Calculated properties

When RbTmO2 in R-3m is calculated with HSE06, the density of states within about 0.2 eV of the Fermi level is 0.785 states/eV per atom, the spin polarisation near the Fermi level is -100 % and the largest spin moment on one atom is 1.946 μB.